* Al(CH3)F* → AlF* + CH3* on Al-terminated γ-TiAl(110): r2SCAN+rVV10//rev-vdW-DF2 (remark: this method puts whole depositions too far uphill; the slab's lower magnetic state isn't used) reaction energy (each species adsorbed separately) 0.68 eV